Computed values

TiSn$_{2}$S$_{6}$ in C2/m, ultrathin sheet, 1-layer-thick film by AM05 → electron affinity (EA) 5.73 eV
InGaN2 in I-42d, (110) surface, 5.1 Å film by RPBE → electron affinity (EA) 4.16 eV
W$_{3}$S$_{4}$Se$_{2}$ in Cm, ultrathin sheet, 2 layers thick by PBE+D3(BJ) (remark: doubtful) → electron affinity (EA) 3.40 eV
In$_{2}$AlPSb$_{2}$(010) in Imm2, 4.4-Å-thick slab by PBE → electron affinity (EA) 3.92 eV